Computed values

DFT (PBEsol) gives the (110) surface of TiNbSi4 (F222) (4.1 Å film) a surface energy of 2.2 J/m².
r2SCAN+SOC predicts that the (110) surface plane of AgCuIn2Bi2 (F222, No. 22) (film thickness 4.8 Å) has a calculated band gap of 0.0 eV.